Cl/Si(100)-(2×1) (two Cl per dimer, one on each atom), one impact of a neutral 25 eV F atom, incident along the normal, aimed at a point 0.1 Å from the highest Si atom, on a line that passes 0.75 Å from Cl 1.9 Å above the top and 0.10 Å from Si at the top, slab at 0 K by r²SCAN molecular dynamics (remark: not checked against measurements; one trajectory, not a mean) → z_top − z_F for the F that stays, relaxed, with z_top the host's highest atom -1.4 Å, count of broken slab bonds among the remaining atoms after relaxation 2, number of new slab bonds among the atoms that stay, after relaxing 2